formula  space group  case  method  remark  result
ZnBeS2  Pna21  electrons  r2SCAN + spin-orbit coupling  -  Seebeck coefficient at 600 K and a carrier concentration of 1e+18 cm⁻³ -691 μV K⁻¹; Seebeck coefficient at 600 K and a carrier concentration of 1e+19 cm⁻³ -493 μV K⁻¹; Seebeck coefficient at 600 K and a carrier concentration of 1e+20 cm⁻³ -298 μV K⁻¹; Seebeck coefficient at 600 K and a carrier concentration of 1e+21 cm⁻³ -124 μV K⁻¹
CuGaSnSe4  I-4  electrons  HSE06 + spin-orbit coupling  -  Seebeck coefficient at 600 K and a carrier concentration of 1e+18 cm⁻³ -369 μV K⁻¹; Seebeck coefficient at 600 K and a carrier concentration of 1e+19 cm⁻³ -192 μV K⁻¹; Seebeck coefficient at 600 K and a carrier concentration of 1e+20 cm⁻³ -110 μV K⁻¹
Ga5P3Se3  Pmm2  holes  r2SCAN + spin-orbit coupling  The undoped crystal's own electrons and holes change the coefficient by 10 μV/K or more up to 10¹⁸ per cm³ at 900 K, and the second set's often at heavier doping and lower temperature too. Those values hang on the gap, and on giving electrons and holes the same relaxation time. r2SCAN usually makes a gap too narrow. HSE06 gives these bands a gap of 1.58 eV  Seebeck coefficient at 600 K and a carrier concentration of 1e+18 cm⁻³ 593 μV K⁻¹; Seebeck coefficient at 600 K and a carrier concentration of 1e+19 cm⁻³ 395 μV K⁻¹; Seebeck coefficient at 600 K and a carrier concentration of 1e+20 cm⁻³ 200 μV K⁻¹; Seebeck coefficient at 600 K and a carrier concentration of 1e+21 cm⁻³ 47 μV K⁻¹
HfSeS  P3m1  holes  r2SCAN + spin-orbit coupling  The undoped crystal's own electrons and holes change the coefficient by 10 μV/K or more up to 10¹⁸ per cm³ at 900 K, and the second set's often at heavier doping and lower temperature too. Those values hang on the gap, and on giving electrons and holes the same relaxation time. r2SCAN usually makes a gap too narrow. HSE06 gives these bands a gap of 1.28 eV  Seebeck coefficient at 600 K and a carrier concentration of 1e+18 cm⁻³ 558 μV K⁻¹; Seebeck coefficient at 600 K and a carrier concentration of 1e+19 cm⁻³ 363 μV K⁻¹; Seebeck coefficient at 600 K and a carrier concentration of 1e+20 cm⁻³ 193 μV K⁻¹; Seebeck coefficient at 600 K and a carrier concentration of 1e+21 cm⁻³ 77 μV K⁻¹
In2 S2 Te2 Zn1  P1  electron transport  r2SCAN + spin-orbit coupling  -  Seebeck coefficient at 600 K and a carrier concentration of 1e+18 cm⁻³ -369 μV K⁻¹; Seebeck coefficient at 600 K and a carrier concentration of 1e+19 cm⁻³ -185 μV K⁻¹; Seebeck coefficient at 600 K and a carrier concentration of 1e+20 cm⁻³ -93 μV K⁻¹
ordered Ba$_{0.25}$Sr$_{0.75}$TiO$_3$  P4/mmm  positive charge carriers (holes)  HSE06 + spin-orbit coupling  -  Seebeck coefficient at 600 K and a carrier concentration of 1e+18 cm⁻³ 794 μV K⁻¹; Seebeck coefficient at 600 K and a carrier concentration of 1e+19 cm⁻³ 596 μV K⁻¹; Seebeck coefficient at 600 K and a carrier concentration of 1e+20 cm⁻³ 398 μV K⁻¹; Seebeck coefficient at 600 K and a carrier concentration of 1e+21 cm⁻³ 206 μV K⁻¹
rocksalt BaO  Fm$\bar{3}$m  electron transport  HSE06 + spin-orbit coupling  -  Seebeck coefficient at 600 K and a carrier concentration of 1e+18 cm⁻³ -602 μV K⁻¹; Seebeck coefficient at 600 K and a carrier concentration of 1e+19 cm⁻³ -405 μV K⁻¹; Seebeck coefficient at 600 K and a carrier concentration of 1e+20 cm⁻³ -214 μV K⁻¹; Seebeck coefficient at 600 K and a carrier concentration of 1e+21 cm⁻³ -69 μV K⁻¹
PN2H  P212121  electrons  r2SCAN + spin-orbit coupling  -  Seebeck coefficient at 600 K and a carrier concentration of 1e+18 cm⁻³ -662 μV K⁻¹; Seebeck coefficient at 600 K and a carrier concentration of 1e+19 cm⁻³ -465 μV K⁻¹; Seebeck coefficient at 600 K and a carrier concentration of 1e+20 cm⁻³ -274 μV K⁻¹; Seebeck coefficient at 600 K and a carrier concentration of 1e+21 cm⁻³ -104 μV K⁻¹
GeF3  Fm-3m  holes  HSE06 + spin-orbit coupling  -  Seebeck coefficient at 600 K and a carrier concentration of 1e+18 cm⁻³ 760 μV K⁻¹; Seebeck coefficient at 600 K and a carrier concentration of 1e+19 cm⁻³ 562 μV K⁻¹; Seebeck coefficient at 600 K and a carrier concentration of 1e+20 cm⁻³ 363 μV K⁻¹; Seebeck coefficient at 600 K and a carrier concentration of 1e+21 cm⁻³ 162 μV K⁻¹
tetragonal scheelite LuNbO$_4$  -  electron transport  r2SCAN + spin-orbit coupling  -  Seebeck coefficient at 600 K and a carrier concentration of 1e+18 cm⁻³ -818 μV K⁻¹; Seebeck coefficient at 600 K and a carrier concentration of 1e+19 cm⁻³ -619 μV K⁻¹; Seebeck coefficient at 600 K and a carrier concentration of 1e+20 cm⁻³ -421 μV K⁻¹; Seebeck coefficient at 600 K and a carrier concentration of 1e+21 cm⁻³ -224 μV K⁻¹
löllingite (FeAs$_2$)  -  electron transport  HSE06 + spin-orbit coupling  -  Seebeck coefficient at 600 K and a carrier concentration of 1e+18 cm⁻³ -678 μV K⁻¹; Seebeck coefficient at 600 K and a carrier concentration of 1e+19 cm⁻³ -480 μV K⁻¹; Seebeck coefficient at 600 K and a carrier concentration of 1e+20 cm⁻³ -285 μV K⁻¹; Seebeck coefficient at 600 K and a carrier concentration of 1e+21 cm⁻³ -120 μV K⁻¹
Ag3 F7 Hf1  Cm  electron transport  HSE06 + spin-orbit coupling  -  Seebeck coefficient at 600 K and a carrier concentration of 1e+18 cm⁻³ -531 μV K⁻¹; Seebeck coefficient at 600 K and a carrier concentration of 1e+19 cm⁻³ -334 μV K⁻¹; Seebeck coefficient at 600 K and a carrier concentration of 1e+20 cm⁻³ -153 μV K⁻¹; Seebeck coefficient at 600 K and a carrier concentration of 1e+21 cm⁻³ -42 μV K⁻¹
Sr3Al2Ge4  C2/m  holes  r2SCAN + spin-orbit coupling  The undoped crystal's own electrons and holes change the coefficient by 10 μV/K or more up to 10¹⁹ per cm³ at 300 K, up to 10²⁰ at 600 K and up to 10²⁰ at 900 K, and the second set's often at heavier doping and lower temperature too. Those values, of which some even have their sign reversed, hang on the overlap, and on giving electrons and holes the same relaxation time. r2SCAN can close a real gap. HSE06 gives these bands no gap  Seebeck coefficient at 600 K and a carrier concentration of 1e+18 cm⁻³ -4 μV K⁻¹; Seebeck coefficient at 600 K and a carrier concentration of 1e+19 cm⁻³ 10 μV K⁻¹; Seebeck coefficient at 600 K and a carrier concentration of 1e+20 cm⁻³ 86 μV K⁻¹; Seebeck coefficient at 600 K and a carrier concentration of 1e+21 cm⁻³ 56 μV K⁻¹
ordered Ba$_{0.5}$Sr$_{0.5}$CuSF  P4mm  electron transport  HSE06 + spin-orbit coupling  -  Seebeck coefficient at 600 K and a carrier concentration of 1e+18 cm⁻³ -575 μV K⁻¹; Seebeck coefficient at 600 K and a carrier concentration of 1e+19 cm⁻³ -377 μV K⁻¹; Seebeck coefficient at 600 K and a carrier concentration of 1e+20 cm⁻³ -183 μV K⁻¹; Seebeck coefficient at 600 K and a carrier concentration of 1e+21 cm⁻³ -42 μV K⁻¹
skutterudite RhP$_3$  -  positive charge carriers (holes)  r2SCAN + spin-orbit coupling  The undoped crystal's own electrons and holes change the coefficient by 10 μV/K or more up to 10²⁰ per cm³ at 300 K, up to 10²⁰ at 600 K and up to 10²⁰ at 900 K, and the second set's often at heavier doping and lower temperature too. Those values, of which some even have their sign reversed, hang on the overlap, and on giving electrons and holes the same relaxation time. r2SCAN can close a real gap. HSE06 gives these bands no gap  Seebeck coefficient at 600 K and a carrier concentration of 1e+18 cm⁻³ -18 μV K⁻¹; Seebeck coefficient at 600 K and a carrier concentration of 1e+19 cm⁻³ -15 μV K⁻¹; Seebeck coefficient at 600 K and a carrier concentration of 1e+20 cm⁻³ 9 μV K⁻¹
YF3  Cmcm  electrons  HSE06 + spin-orbit coupling  -  Seebeck coefficient at 600 K and a carrier concentration of 1e+18 cm⁻³ -638 μV K⁻¹; Seebeck coefficient at 600 K and a carrier concentration of 1e+19 cm⁻³ -440 μV K⁻¹; Seebeck coefficient at 600 K and a carrier concentration of 1e+20 cm⁻³ -248 μV K⁻¹; Seebeck coefficient at 600 K and a carrier concentration of 1e+21 cm⁻³ -98 μV K⁻¹
ordered Hg$_{0.5}$Zn$_{0.5}$Se  Pna2$_1$  positive charge carriers (holes)  r2SCAN + spin-orbit coupling  The undoped crystal's own electrons and holes change the coefficient by 10 μV/K or more up to 10¹⁸ per cm³ at 600 K and up to 10¹⁹ at 900 K, and the second set's often at heavier doping and lower temperature too. Those values, of which some even have their sign reversed, hang on the gap, and on giving electrons and holes the same relaxation time. r2SCAN usually makes a gap too narrow. HSE06 gives these bands a gap of 0.96 eV  Seebeck coefficient at 600 K and a carrier concentration of 1e+18 cm⁻³ 456 μV K⁻¹; Seebeck coefficient at 600 K and a carrier concentration of 1e+19 cm⁻³ 392 μV K⁻¹; Seebeck coefficient at 600 K and a carrier concentration of 1e+20 cm⁻³ 210 μV K⁻¹; Seebeck coefficient at 600 K and a carrier concentration of 1e+21 cm⁻³ 83 μV K⁻¹
Cu2 La2 O2 Se1 Te1  P4mm  positive charge carriers (holes)  r2SCAN + spin-orbit coupling  -  Seebeck coefficient at 600 K and a carrier concentration of 1e+18 cm⁻³ 580 μV K⁻¹; Seebeck coefficient at 600 K and a carrier concentration of 1e+19 cm⁻³ 384 μV K⁻¹; Seebeck coefficient at 600 K and a carrier concentration of 1e+20 cm⁻³ 205 μV K⁻¹; Seebeck coefficient at 600 K and a carrier concentration of 1e+21 cm⁻³ 87 μV K⁻¹
Ir1 Si3 Sm1  I4mm  positive charge carriers (holes)  HSE06  -  Seebeck coefficient at 600 K and a carrier concentration of 1e+18 cm⁻³ 6 μV K⁻¹; Seebeck coefficient at 600 K and a carrier concentration of 1e+19 cm⁻³ 6 μV K⁻¹; Seebeck coefficient at 600 K and a carrier concentration of 1e+20 cm⁻³ 6 μV K⁻¹; Seebeck coefficient at 600 K and a carrier concentration of 1e+21 cm⁻³ 6 μV K⁻¹
ThB2O5  C2/c  electrons  r2SCAN + spin-orbit coupling  The electrons are so heavy that they may hop rather than move in bands, which the calculation assumes  Seebeck coefficient at 600 K and a carrier concentration of 1e+18 cm⁻³ -839 μV K⁻¹; Seebeck coefficient at 600 K and a carrier concentration of 1e+19 cm⁻³ -640 μV K⁻¹; Seebeck coefficient at 600 K and a carrier concentration of 1e+20 cm⁻³ -442 μV K⁻¹; Seebeck coefficient at 600 K and a carrier concentration of 1e+21 cm⁻³ -242 μV K⁻¹
chalcopyrite CdSiSb$_2$  -  electron transport  r2SCAN + spin-orbit coupling  The undoped crystal's own electrons and holes change the coefficient by 10 μV/K or more up to 10¹⁸ per cm³ at 900 K, and the second set's often at heavier doping and lower temperature too. Those values hang on the gap, and on giving electrons and holes the same relaxation time. r2SCAN usually makes a gap too narrow. HSE06 gives these bands a gap of 0.84 eV  Seebeck coefficient at 600 K and a carrier concentration of 1e+18 cm⁻³ -397 μV K⁻¹; Seebeck coefficient at 600 K and a carrier concentration of 1e+19 cm⁻³ -268 μV K⁻¹; Seebeck coefficient at 600 K and a carrier concentration of 1e+20 cm⁻³ -167 μV K⁻¹; Seebeck coefficient at 600 K and a carrier concentration of 1e+21 cm⁻³ -72 μV K⁻¹
Ca2 O2 S2 Sn1  C2/m  positive charge carriers (holes)  r2SCAN + spin-orbit coupling  -  Seebeck coefficient at 600 K and a carrier concentration of 1e+18 cm⁻³ 747 μV K⁻¹; Seebeck coefficient at 600 K and a carrier concentration of 1e+19 cm⁻³ 549 μV K⁻¹; Seebeck coefficient at 600 K and a carrier concentration of 1e+20 cm⁻³ 353 μV K⁻¹; Seebeck coefficient at 600 K and a carrier concentration of 1e+21 cm⁻³ 173 μV K⁻¹
cubic Y2O3  Ia-3  electrons  r2SCAN + spin-orbit coupling  -  Seebeck coefficient at 600 K and a carrier concentration of 1e+18 cm⁻³ -510 μV K⁻¹; Seebeck coefficient at 600 K and a carrier concentration of 1e+19 cm⁻³ -314 μV K⁻¹; Seebeck coefficient at 600 K and a carrier concentration of 1e+20 cm⁻³ -138 μV K⁻¹; Seebeck coefficient at 600 K and a carrier concentration of 1e+21 cm⁻³ -35 μV K⁻¹
Ag2 Cd1 S1 Se3 Si1  Cm  electron transport  r2SCAN + spin-orbit coupling  -  Seebeck coefficient at 600 K and a carrier concentration of 1e+18 cm⁻³ -348 μV K⁻¹; Seebeck coefficient at 600 K and a carrier concentration of 1e+19 cm⁻³ -166 μV K⁻¹; Seebeck coefficient at 600 K and a carrier concentration of 1e+20 cm⁻³ -53 μV K⁻¹